Computed values

When YAlC (P4/nmm) is calculated with r2SCAN meta-GGA, the mean surface energy of the equilibrium shape is 1.09 J/m², the share of the equilibrium shape on its main form of face is 71 %, the flatness of the equilibrium shape is 1, the elongation of the equilibrium shape is 1.5, the sphericity of the equilibrium shape is 0.84 and the formation energy of a 5 nm particle is -0.267 eV per atom. We ran GGA-PBEsol on TiVC2 (R-3m) and found that its mean surface energy of the equilibrium shape is 1.65 J/m², its share of the equilibrium shape on its main form of face is 100 %, its flatness of the equilibrium shape is 1, its elongation of the equilibrium shape is 1, its sphericity of the equilibrium shape is 0.81 and its formation energy of a 5 nm particle is -0.588 eV per atom. We ran r2SCAN+rVV10 on Y3MgIn2 (P-3m1) and found that its mean surface energy of the equilibrium shape is 1.26 J/m², its share of the equilibrium shape on its main form of face is 24 %, its flatness of the equilibrium shape is 1.002, its elongation of the equilibrium shape is 1, its sphericity of the equilibrium shape is 0.96 and its formation energy of a 5 nm particle is -0.260 eV per atom. We ran r2SCAN+rVV10 on BaPd2Al3 (P6/mmm) and found that its mean surface energy of the equilibrium shape is 1.062 J/m², its share of the equilibrium shape on its main form of face is 30 %, its flatness of the equilibrium shape is 1, its elongation of the equilibrium shape is 1.16, its sphericity of the equilibrium shape is 0.97 and its formation energy of a 5 nm particle is -0.444 eV per atom.